Relaxed structures from a DFT study of the Al vacancy at the perfect basal screw dislocation in AlN (P63mc)

They can include metastable forms and reference structures, such as a clean host or a free molecule. Learned potentials proposed many of the starting structures, and made any amorphous part.

The defect in the dipole's cell (Al287N288, net moment 1 μB), relaxed in r2SCAN:
575
Lattice="16.2484 -14.9327 1.5532 16.1962 14.9327 -1.5536 0 0 12.4276" pbc="T T T"
N 22.727 7.17 -0.64
Al 10.129 7.764 -0.61
Al 20.933 7.767 -0.472
N 20.937 9.666 -0.45
Al 11.94 10.222 -0.454
N 20.927 4.704 -0.376
Al 11.942 5.285 -0.391
N 11.927 7.182 -0.443
N 17.328 7.181 -0.365
Al 15.532 7.767 -0.36
N 15.533 9.663 -0.359
Al 17.327 10.253 -0.352
N 15.539 4.69 -0.284
Al 17.331 5.285 -0.294
N 17.322 12.15 -0.279
Al 15.529 12.736 -0.254
N 11.927 2.193 -0.168
Al 20.902 2.805 -0.245
N 17.323 2.201 -0.129
Al 15.533 2.792 -0.138
N 15.559 -0.293 0.109
N 20.887 -0.313 0.099
Al 17.346 0.301 0.075
Al 22.644 0.295 0.118
Al 11.959 0.292 0.155
N 3.773 2.2 0.187
Al 29.049 2.783 0.215
Al 15.559 -2.191 0.256
Al 20.944 -2.207 0.333
N 11.962 -2.799 0.358
N 10.201 -0.307 0.352
N 25.391 2.153 0.378
N 22.72 -2.815 0.514
Al 10.177 -2.192 0.507
Al 7.442 2.79 0.516
N 10.162 -5.275 0.639
Al 22.746 -4.691 0.583
N 7.439 4.685 0.575
Al 25.435 5.246 0.644
N 26.382 -5.267 0.913
Al 6.535 -4.672 0.941
Al 9.224 5.275 0.945
N 9.213 7.175 0.928
Al 23.644 7.76 0.888
N 6.522 -2.772 0.968
Al 26.394 -2.287 1.002
N 26.518 -0.433 0.975
Al 23.652 2.749 1.039
N 23.653 4.664 0.984
N 20.025 7.183 1.098
Al 12.837 7.764 1.122
N 12.84 9.655 1.114
Al 20.027 10.253 1.12
N 28.196 -2.827 1.203
Al 4.731 -2.199 1.18
N 9.178 2.188 1.231
N 12.847 4.691 1.189
Al 20.028 5.286 1.183
N 14.632 7.177 1.193
Al 18.23 7.769 1.18
N 18.231 9.666 1.192
Al 14.631 10.249 1.197
Al 6.481 0.325 1.309
N 18.236 4.694 1.266
Al 14.64 5.281 1.254
N 14.628 12.147 1.284
Al 18.226 12.739 1.282
N 4.72 -0.302 1.38
Al 28.178 0.289 1.448
N 14.628 2.198 1.432
N 20.018 2.198 1.358
Al 12.84 2.795 1.371
Al 18.231 2.794 1.401
N 31.776 -0.296 1.456
Al 1.119 0.301 1.472
N 23.619 -0.331 1.622
Al 14.655 0.298 1.645
Al 20.053 0.301 1.646
N 14.644 -12.738 1.694
Al 18.241 -12.135 1.708
N 12.875 -0.3 1.724
N 18.257 -0.289 1.653
N 18.256 -10.237 1.847
N 14.659 -2.786 1.828
Al 18.257 -2.188 1.813
N 28.139 2.172 1.768
Al 4.683 2.807 1.781
N 12.864 -10.256 1.95
Al 14.658 -9.654 1.87
Al 20.048 -9.64 1.927
N 14.654 -7.758 1.924
Al 18.255 -7.158 1.928
N 18.258 -5.264 1.91
Al 14.658 -4.682 1.916
N 20.047 -2.776 1.903
Al 12.868 -2.196 1.881
Al 9.223 0.276 1.897
N 6.437 2.177 1.937
Al 26.352 2.705 1.939
N 20.047 -7.748 2.009
Al 12.858 -7.172 2.003
N 12.865 -5.279 2.008
Al 20.055 -4.673 1.973
Al 23.683 -2.152 2.045
N 9.237 -2.778 2.106
Al 6.505 5.274 2.116
N 9.24 -7.778 2.198
Al 23.667 -7.166 2.219
N 23.676 -5.265 2.17
Al 9.247 -4.678 2.205
N 26.359 4.637 2.161
N 7.455 -5.268 2.469
Al 25.464 -4.673 2.453
N 25.458 -2.762 2.532
Al 7.455 -2.187 2.509
N 10.155 4.686 2.545
Al 22.733 5.267 2.546
N 22.73 7.169 2.465
Al 10.129 7.769 2.497
Al 20.936 7.767 2.634
N 3.821 -2.783 2.733
N 7.502 -0.292 2.716
N 22.727 2.19 2.729
N 20.941 4.693 2.734
Al 11.941 5.285 2.716
N 11.925 7.18 2.665
N 17.328 7.18 2.74
Al 15.533 7.768 2.746
N 15.535 9.664 2.748
N 20.939 9.666 2.656
Al 11.924 10.255 2.652
Al 29.082 -2.203 2.788
Al 10.152 2.8 2.772
N 15.54 4.691 2.822
Al 17.333 5.284 2.811
Al 17.328 10.254 2.754
N 17.323 12.151 2.827
N 11.927 2.193 2.938
Al 20.939 2.786 2.87
Al 15.531 12.741 2.853
N 2.025 -0.295 2.998
N 29.087 -0.298 2.977
Al 3.808 0.31 2.982
Al 30.877 0.299 3.026
N 17.324 2.202 2.975
Al 15.534 2.793 2.967
N 17.34 -12.734 3.238
N 15.564 -0.292 3.215
N 21.017 -0.273 3.23
Al 17.352 0.304 3.18
Al 22.873 0.311 3.188
Al 15.553 -12.139 3.26
Al 11.959 0.292 3.261
N 3.774 2.201 3.292
Al 29.062 2.817 3.323
N 15.562 -10.243 3.406
Al 17.355 -9.644 3.407
N 17.354 -2.778 3.376
Al 15.562 -2.19 3.362
Al 20.981 -2.17 3.44
N 20.957 -10.228 3.479
Al 11.953 -9.663 3.526
N 17.353 -7.75 3.473
Al 15.559 -7.161 3.473
N 15.562 -5.268 3.468
N 20.971 -5.259 3.541
Al 17.357 -4.673 3.454
N 11.962 -2.797 3.464
N 10.201 -0.307 3.458
N 11.945 -7.765 3.565
Al 20.962 -7.158 3.575
Al 11.959 -4.688 3.566
N 22.77 -2.744 3.634
Al 10.177 -2.192 3.613
N 25.438 2.467 3.626
Al 7.441 2.79 3.622
N 22.753 -7.76 3.748
Al 10.153 -7.171 3.73
N 10.162 -5.273 3.743
Al 22.763 -4.648 3.692
N 7.439 4.686 3.68
Al 25.449 5.265 3.761
N 26.381 -5.265 4.021
Al 6.536 -4.673 4.047
N 9.212 7.177 4.034
Al 23.644 7.763 3.994
N 6.522 -2.773 4.074
Al 26.37 -2.153 4.125
N 23.653 4.71 4.11
Al 9.223 5.277 4.05
Al 23.615 2.818 4.218
N 20.026 7.184 4.202
Al 12.834 7.771 4.223
N 12.836 9.666 4.21
Al 20.026 10.254 4.226
N 28.163 -2.778 4.307
Al 4.732 -2.199 4.286
N 9.177 2.188 4.337
N 12.847 4.69 4.295
Al 20.028 5.288 4.284
N 14.629 7.181 4.298
Al 18.23 7.77 4.285
N 18.231 9.666 4.298
Al 14.63 10.253 4.301
Al 6.481 0.326 4.415
N 18.235 4.698 4.371
Al 14.638 5.283 4.359
N 14.629 12.149 4.388
Al 18.226 12.74 4.389
N 4.72 -0.301 4.487
N 14.628 2.198 4.535
N 20.015 2.209 4.462
Al 12.839 2.795 4.476
Al 18.227 2.798 4.503
N 26.535 -0.294 4.618
N 31.781 -0.291 4.561
Al 1.123 0.303 4.578
Al 28.266 0.359 4.571
N 18.272 -0.286 4.749
Al 14.655 0.298 4.749
Al 20.069 0.315 4.731
N 14.647 -12.733 4.799
Al 18.243 -12.132 4.813
N 12.875 -0.3 4.83
N 14.66 -2.785 4.932
Al 18.266 -2.185 4.913
N 28.183 2.236 4.888
Al 4.682 2.808 4.887
N 18.257 -10.235 4.952
Al 14.667 -9.643 4.973
Al 20.049 -9.637 5.031
N 14.658 -7.75 5.028
Al 18.257 -7.157 5.032
N 18.262 -5.261 5.014
Al 14.66 -4.68 5.02
N 20.059 -2.772 4.996
Al 12.868 -2.196 4.987
N 23.761 -0.256 5.002
Al 9.222 0.275 5.003
N 6.436 2.178 5.043
N 12.872 -10.23 5.051
N 20.05 -7.744 5.111
Al 12.862 -7.165 5.105
N 12.866 -5.274 5.11
Al 20.059 -4.669 5.074
N 9.237 -2.778 5.212
Al 23.683 -2.158 5.211
Al 26.428 2.863 5.175
Al 6.504 5.274 5.221
N 9.244 -7.765 5.302
Al 23.667 -7.16 5.323
N 23.676 -5.255 5.276
Al 9.248 -4.677 5.311
N 26.391 4.736 5.294
N 7.455 -5.266 5.576
Al 25.467 -4.663 5.555
N 25.458 -2.758 5.646
Al 7.455 -2.187 5.615
N 22.726 7.186 5.577
Al 10.128 7.77 5.602
N 10.155 4.686 5.651
Al 22.722 5.292 5.673
Al 20.93 7.773 5.74
N 3.82 -2.782 5.839
N 7.502 -0.292 5.822
N 20.929 4.714 5.846
Al 11.941 5.286 5.82
N 11.926 7.183 5.768
N 17.327 7.183 5.846
N 20.936 9.67 5.762
Al 11.93 10.248 5.759
Al 29.085 -2.189 5.894
N 22.663 2.208 5.85
Al 10.152 2.799 5.878
N 15.538 4.692 5.927
Al 17.33 5.287 5.916
Al 15.531 7.77 5.851
N 15.533 9.665 5.853
Al 17.327 10.255 5.86
N 17.323 12.151 5.933
Al 25.393 0.316 6.011
N 11.927 2.192 6.043
Al 20.899 2.817 5.985
Al 15.53 12.738 5.962
N 2.026 -0.293 6.106
N 29.123 -0.291 6.095
Al 3.808 0.311 6.089
Al 30.899 0.302 6.147
N 17.321 2.202 6.077
Al 15.531 2.794 6.071
N 17.344 -12.732 6.343
N 15.564 -0.292 6.317
N 20.942 -0.293 6.349
Al 17.352 0.303 6.277
Al 15.559 -12.134 6.367
Al 11.958 0.291 6.367
Al 22.69 0.339 6.386
N 3.775 2.201 6.399
N 15.564 -10.238 6.511
Al 17.358 -9.643 6.512
N 17.356 -2.778 6.475
Al 15.563 -2.19 6.465
Al 29.094 2.813 6.452
N 20.955 -10.227 6.584
Al 11.985 -9.628 6.641
N 17.354 -7.749 6.578
Al 15.561 -7.158 6.58
N 15.563 -5.265 6.574
N 20.964 -5.263 6.648
Al 17.358 -4.673 6.558
N 11.963 -2.797 6.57
Al 20.955 -2.192 6.555
N 10.2 -0.308 6.564
N 25.402 2.208 6.638
N 11.961 -7.74 6.673
Al 20.959 -7.161 6.68
Al 11.961 -4.689 6.673
Al 10.177 -2.193 6.719
Al 7.441 2.789 6.727
Al 10.158 -7.167 6.838
N 10.163 -5.269 6.85
Al 22.756 -4.663 6.803
N 22.746 -2.763 6.753
N 7.438 4.684 6.785
N 22.751 -7.76 6.851
Al 25.441 5.299 6.877
N 26.382 -5.262 7.126
N 9.211 7.173 7.139
Al 23.64 7.778 7.106
Al 6.535 -4.67 7.153
N 6.522 -2.771 7.18
N 23.658 4.703 7.212
Al 9.223 5.274 7.156
Al 26.399 -2.186 7.263
Al 23.65 2.805 7.292
N 20.021 7.192 7.311
Al 12.835 7.767 7.33
N 12.838 9.66 7.319
Al 20.025 10.255 7.333
N 28.183 -2.792 7.416
Al 4.731 -2.198 7.393
N 9.177 2.187 7.444
N 12.846 4.689 7.4
Al 20.018 5.299 7.396
N 14.63 7.179 7.405
Al 18.226 7.773 7.393
N 18.229 9.668 7.405
Al 14.63 10.251 7.408
N 26.433 -0.307 7.488
Al 6.481 0.325 7.523
N 18.228 4.7 7.478
Al 14.638 5.283 7.465
N 14.629 12.146 7.497
Al 18.226 12.739 7.496
N 4.719 -0.301 7.594
N 14.626 2.198 7.641
N 19.993 2.207 7.57
Al 12.838 2.794 7.582
Al 18.211 2.801 7.611
N 31.788 -0.296 7.679
Al 1.126 0.302 7.691
Al 28.185 0.3 7.659
N 14.672 -12.731 7.913
Al 18.244 -12.133 7.921
N 12.874 -0.3 7.935
N 18.243 -0.291 7.86
Al 14.652 0.297 7.853
Al 20.022 0.314 7.854
N 14.66 -2.785 8.037
Al 18.251 -2.19 8.023
N 28.152 2.205 7.973
Al 4.682 2.806 7.994
N 18.256 -10.235 8.059
Al 14.676 -9.642 8.086
Al 20.048 -9.64 8.137
N 14.662 -7.749 8.136
Al 18.254 -7.16 8.139
N 18.255 -5.266 8.121
Al 14.661 -4.679 8.128
N 20.04 -2.783 8.106
Al 12.868 -2.196 8.093
N 23.728 -0.276 8.078
Al 9.223 0.274 8.11
N 12.886 -10.23 8.166
N 20.048 -7.748 8.216
Al 12.867 -7.159 8.219
N 12.868 -5.269 8.221
Al 20.051 -4.679 8.183
N 6.437 2.178 8.15
Al 26.372 2.807 8.188
N 9.238 -2.776 8.319
Al 23.671 -2.183 8.321
Al 6.503 5.267 8.328
N 9.237 -7.742 8.414
Al 23.665 -7.17 8.429
N 23.672 -5.268 8.382
Al 9.249 -4.675 8.419
N 26.377 4.694 8.374
N 7.453 -5.255 8.685
Al 25.462 -4.678 8.664
Al 7.455 -2.187 8.722
N 22.724 7.182 8.683
Al 10.13 7.759 8.707
N 25.447 -2.778 8.757
N 10.155 4.684 8.758
Al 22.722 5.284 8.771
Al 20.93 7.774 8.849
N 3.821 -2.781 8.946
N 7.502 -0.292 8.93
N 22.655 2.189 8.928
N 20.926 4.711 8.948
Al 11.942 5.282 8.928
N 11.927 7.177 8.875
N 20.936 9.671 8.87
Al 11.928 10.239 8.866
Al 29.084 -2.195 9.006
Al 25.42 0.272 9.038
Al 10.152 2.798 8.985
N 15.536 4.692 9.034
Al 17.327 5.288 9.025
N 17.326 7.183 8.954
Al 15.531 7.768 8.959
N 15.534 9.663 8.96
Al 17.327 10.255 8.968
N 17.323 12.151 9.041
Al 20.897 2.812 9.084
Al 15.53 12.738 9.067
N 2.027 -0.295 9.217
N 29.094 -0.299 9.191
Al 3.808 0.31 9.198
Al 30.872 0.297 9.248
N 11.928 2.193 9.152
N 17.312 2.202 9.187
Al 15.525 2.794 9.179
N 15.551 -0.294 9.425
N 20.926 -0.3 9.446
Al 17.333 0.303 9.388
N 17.35 -12.733 9.455
Al 15.566 -12.136 9.483
Al 11.96 0.291 9.474
Al 22.686 0.323 9.489
N 3.776 2.2 9.509
Al 29.061 2.792 9.544
N 15.568 -10.24 9.624
Al 17.359 -9.645 9.623
N 17.347 -2.783 9.585
Al 15.556 -2.191 9.574
N 20.953 -10.23 9.692
Al 11.97 -9.644 9.745
N 17.354 -7.751 9.687
Al 15.561 -7.161 9.691
N 15.559 -5.268 9.684
Al 17.353 -4.677 9.667
N 11.963 -2.795 9.678
Al 20.942 -2.2 9.661
N 10.201 -0.307 9.672
N 25.388 2.186 9.702
N 11.954 -7.75 9.78
Al 20.955 -7.17 9.787
N 20.956 -5.275 9.754
Al 11.961 -4.686 9.782
N 22.728 -2.784 9.849
Al 10.177 -2.192 9.827
Al 7.441 2.789 9.836
Al 10.158 -7.161 9.949
Al 22.747 -4.68 9.908
N 7.438 4.685 9.895
N 22.748 -7.769 9.956
N 10.164 -5.265 9.96
Al 25.441 5.273 9.968
N 26.383 -5.279 10.229
N 9.213 7.171 10.248
Al 23.641 7.768 10.211
Al 6.534 -4.668 10.263
N 6.522 -2.769 10.289
N 23.654 4.687 10.308
Al 9.224 5.272 10.265
Al 26.385 -2.198 10.365
Al 23.643 2.787 10.367
N 20.022 7.189 10.419
Al 12.837 7.76 10.436
N 12.842 9.651 10.423
Al 20.025 10.254 10.442
N 28.175 -2.801 10.526
Al 4.731 -2.198 10.501
N 12.847 4.69 10.51
Al 20.019 5.295 10.502
N 14.633 7.177 10.513
Al 18.227 7.772 10.501
N 18.229 9.667 10.513
Al 14.632 10.247 10.514
N 26.399 -0.318 10.555
Al 6.481 0.325 10.63
N 9.178 2.188 10.552
N 18.228 4.699 10.584
Al 14.639 5.281 10.575
N 14.632 12.143 10.602
Al 18.225 12.739 10.603
N 4.72 -0.301 10.702
N 19.989 2.204 10.671
Al 12.839 2.795 10.692
Al 18.211 2.8 10.717
N 31.777 -0.296 10.78
Al 1.119 0.301 10.795
Al 28.152 0.281 10.761
N 14.627 2.198 10.753
N 14.654 -12.735 11.014
Al 18.244 -12.134 11.031
N 12.874 -0.3 11.045
N 18.228 -0.295 10.961
Al 14.652 0.297 10.965
Al 20.004 0.308 10.951
N 14.659 -2.786 11.148
Al 18.246 -2.193 11.13
N 23.682 -0.298 11.126
N 28.14 2.185 11.078
Al 4.683 2.806 11.103
N 18.256 -10.237 11.169
Al 14.665 -9.651 11.192
Al 20.048 -9.643 11.247
N 14.658 -7.755 11.244
Al 18.252 -7.162 11.249
N 18.25 -5.27 11.23
Al 14.659 -4.681 11.237
N 20.031 -2.794 11.211
Al 12.867 -2.196 11.203
Al 9.223 0.275 11.218
N 12.873 -10.246 11.27
N 20.046 -7.752 11.326
Al 12.863 -7.168 11.326
N 12.866 -5.275 11.329
Al 20.047 -4.686 11.29
N 6.437 2.178 11.258
Al 26.358 2.777 11.269
N 9.237 -2.777 11.428
Al 23.65 -2.203 11.415
Al 6.504 5.27 11.438
N 9.238 -7.76 11.517
Al 23.662 -7.182 11.535
N 23.665 -5.289 11.484
Al 9.248 -4.676 11.528
N 26.369 4.67 11.473
N 7.453 -5.262 11.791
Al 25.452 -4.703 11.759
N 25.427 -2.814 11.843
Al 7.455 -2.187 11.83
N 10.156 4.685 11.867
Al 22.726 5.267 11.873
N 7.503 -0.292 12.037
N 22.654 2.177 12.017
N 3.82 -2.782 12.054
Al 29.086 -2.208 12.11
Al 25.329 0.248 12.129
Al 10.152 2.799 12.093
N 2.024 -0.295 12.321
N 29.088 -0.31 12.293
Al 3.807 0.31 12.304
Al 30.87 0.295 12.351
N 17.341 -12.734 12.561
Al 15.553 -12.14 12.584
N 15.562 -10.244 12.73
Al 17.354 -9.647 12.73
N 17.351 -2.78 12.698
N 20.955 -10.229 12.801
Al 11.96 -9.659 12.848
N 17.352 -7.752 12.796
Al 15.558 -7.164 12.797
N 15.56 -5.27 12.792
Al 17.354 -4.676 12.776
N 11.951 -7.762 12.886
Al 20.954 -7.17 12.896
N 20.951 -5.278 12.864
Al 11.959 -4.691 12.889
N 22.75 -7.765 13.07
Al 10.155 -7.175 13.054
